Calculated properties

- indium gallium oxide (amorphous, 1 In per 1 Ga), O atom (bonded to 3 In; 2.99 Å from the defect) at an O vacancy (charge +2; the missing O was bonded to 2 In and 2 Ga; nearest metals Ga at 2.0 Å, Ga at 2.1 Å, In at 2.4 Å, In at 2.5 Å and Ga at 3.2 Å): r2SCAN (remark: such values missed their lab check; a learned potential made the glass) quadrupole coupling C_Q of ¹⁷O 4.32 MHz, field-gradient asymmetry η 0.56